DFT results

[PET-OMat-S (machine-learned potential)] B1 scandium antimonide(0 0 1) slab, thickness t = 17.7 Å: surface energy = 0.51 J/m2
[GGA-PBE] HfPtS2Se2(1 1 0) slab (No. 44), thickness t = 5.3 Å: surface energy = 0.45 J/m2